DFT results

[r2SCAN+rVV10] C2H2(ads) on clean Ir(111), coverage 0.98 per nm², intact: closest bonding distance of adsorbate C to surface Ir = 2.02 Å, largest Δr(C–C) upon adsorption = 0.206 Å, largest C-H bond length change upon adsorption = 0.026 Å